Calculations on Ca on Ga's site in wurtzite GaN (space group P63mc) (charge 0, spin 1/2, about Cs symmetry, nucleus: Ca with 4 N at 2.20 to 2.26 Å, part of the defect, 2.26 Å from the atom with the most spin) with HSE06 (remark: the isotropic part lacks core polarization) yield a Ca-43 hyperfine principal value with the smallest modulus of -5.18 MHz, a ⁴³Ca hyperfine tensor eigenvalue of intermediate absolute value of -5.22 MHz and a principal ⁴³Ca hyperfine coupling largest in magnitude of -26.0 MHz.